Calculated properties

Y2Mn2CoCuGe4 in C222, no. 21; r²SCAN+rVV10 (remark: doubtful); spin polarization ratio near the Fermi energy 1.29 %
HfTiWSi6 in P2, no. 3; r2SCAN meta-GGA; intrinsic resistivity at 300 K 17.4 μΩ cm